Simulation summary

ZrTi₂Ir₂RhIn₃ (Amm2, no. 38) by rMS-RPBEl (remark: doubtful: it includes the strain energy of another functional's geometry) => energy of mixing from Zr3Ir2RhIn3 and Ti3Ir2RhIn3 in the P-62m structure 12.52 meV/atom